DFT results

Formula	Case	Theory	Remark	Result
amorphous 4:2:3 indium-gallium-zinc oxide	O atom (of those within 4 Å) whose 1s level changes most at an O vacancy (charge +2)	r²SCAN with a full core hole	such values missed their lab check; a learned potential made the glass; some sites aren't minima in HSE06; some sites include a lasting rearrangement of the glass	mean O K-edge centroid energy for O bonded to 3 In (3 sites, 528–548 eV window, 1 eV broadening, calibrated against the experimental ZnO peak) 538.10 eV; centroid of the O K-edge X-ray absorption spectrum from 528 to 548 eV, broadened by 1 eV, aligned to the experimental peak of ZnO and averaged over the 3 O sites coordinated by 3 In and 1 Zn 538.14 eV; mean change in the oxygen K-edge X-ray absorption onset energy of the same atom on introducing the defect (24 sites) -0.05 eV; shift in the O K-edge onset energy relative to the same atom in the defect-free structure, lowest value among 24 sites -1.61 eV; O K-edge XANES onset shift vs. the same atom without the defect (max of 24 sites) 0.98 eV; 1σ width of the distribution of O K-edge absorption onset shifts over 24 sites 0.64 eV
amorphous GaZnO_x (Ga/Zn = 1/5)	O atom (of those within 4 Å) whose 1s level changes most at an O vacancy (charge 0)	r²SCAN with half a core hole	such values missed their lab check; a learned potential made the glass; some sites include a lasting rearrangement of the glass	centroid of the O K-edge X-ray absorption spectrum from 528 to 548 eV, broadened by 1 eV, aligned to the experimental peak of ZnO and averaged over the 8 O sites coordinated by 1 Ga and 2 Zn 538.96 eV; centroid of the O K-edge X-ray absorption spectrum from 528 to 548 eV, broadened by 1 eV, aligned to the experimental peak of ZnO and averaged over the 6 O sites coordinated by 1 Ga and 3 Zn 538.96 eV; mean O K-edge centroid energy for O bonded to 3 Zn (3 sites, 528–548 eV window, 1 eV broadening, calibrated against the experimental ZnO peak) 538.87 eV; mean O K-edge centroid energy for O bonded to 4 Zn (9 sites, 528–548 eV window, 1 eV broadening, calibrated against the experimental ZnO peak) 538.91 eV; mean change in the oxygen K-edge X-ray absorption onset energy of the same atom on introducing the defect (28 sites) -0.38 eV; shift in the O K-edge onset energy relative to the same atom in the defect-free structure, lowest value among 28 sites -0.92 eV
amorphous 5:1:3 indium-gallium-zinc oxide	hydroxyl's O at interstitial H (charge +1)	r²SCAN with a full core hole	such values missed their lab check; a learned potential made the glass; some sites aren't minima in HSE06; some sites include a lasting rearrangement of the glass	centre of gravity of the oxygen K-edge absorption spectrum over 528–548 eV, with 1 eV broadening and calibration to the measured peak of ZnO, averaged across 25 sites 539.34 eV; O K-edge absorption centroid (528–548 eV, 1 eV broadening, calibrated to the measured ZnO peak, minimum over 25 sites) 538.85 eV; spectral centre of mass of the O K-edge absorption (528 to 548 eV, 1 eV smearing, calibrated using the measured peak of ZnO, maximum among 25 sites) 539.73 eV; site-to-site scatter of the normalized first moment of the O K-edge absorption spectrum (1σ, 25 sites) 0.23 eV; centroid of the O K-edge X-ray absorption spectrum from 528 to 548 eV, broadened by 1 eV, aligned to the experimental peak of ZnO and averaged over the 8 O sites coordinated by 2 In and 1 Zn 539.20 eV; mean O K-edge centroid energy for O bonded to 3 In (7 sites, 528–548 eV window, 1 eV broadening, calibrated against the experimental ZnO peak) 539.43 eV